{"formula": "hexagonal NiSb(10-10)", "case": "10.3 Å film", "xc": "GGA-PBE", "specific surface energy [J m-2]": 0.79}
{"formula": "Na₃BiO₄(100)", "sg": "I-42m, No. 121", "case": "5.2 Å film", "xc": "DFT-LDA", "electron affinity χ [eV]": 4.09}
{"formula": "NbMo₃Se₈", "sg": "Pmm2, No. 25", "case": "Cl at the Se position (site 3 of 4), 1 in 16", "xc": "rev-vdW-DF2", "DOS within ~0.4 eV of E_F [states/eV per atom]": 0.402}
{"formula": "AlP", "case": "(110) film, about 12 Å thick, with Sb for the outermost P", "xc": "GGA-PBE", "DOS within ~0.2 eV of E_F [states/eV per atom]": 0.071}
{"formula": "LiF", "case": "thin (001)-oriented layer, about 10 Å thick, with Na for the outermost Li", "xc": "MS2", "electron affinity χ [eV]": 0.57}
{"formula": "TiO", "sg": "P-6m2", "case": "(11-20) surface, 7.0 Å film", "xc": "MACE-MPA-0 (machine-learned potential)", "specific surface energy [J m-2]": 1.44}
{"formula": "Ga₃SeS₂", "sg": "C2/m, No. 12", "xc": "PBE+D3(BJ)", "hole effective mass m_h* harmonically averaged over directions [m_e]": 0.327, "Hill shear modulus [GPa]": 19.97, "modulus of elasticity (Hill average) [GPa]": 49.78}
{"formula": "InAlGa₂AsPSb₂", "sg": "Cm, No. 8", "xc": "AM05", "average electron effective mass [m_e]": 0.04}
{"formula": "Sc₂Al(11-20)", "sg": "P6₃/mmc, No. 194", "case": "9.8 Å film", "xc": "DFT-LDA", "remark": "doubtful: it includes the strain energy of another functional's geometry", "specific surface energy [J m-2]": 1.48}
{"formula": "CoPdNiSi₆(100)", "sg": "Imm2, No. 44", "case": "7.7 Å film", "xc": "GGA-PBEsol", "specific surface energy [J m-2]": 1.42}
{"formula": "wurtzite GaP(11-20)", "case": "5.8 Å film", "expt.": "GaP (F-43m): ionisation energy = 5.86 eV", "xc": "HSE06@PBE", "valence band maximum below the vacuum level [eV]": 6.11}
{"formula": "NaReO₄", "sg": "C2/c, No. 15", "case": "neutral H interstitial, 24-atom cell", "xc": "r²SCAN", "net μ_spin per cell [Bohr magnetons]": 1, "largest local spin magnetic moment μ_spin [Bohr magnetons]": 0.661}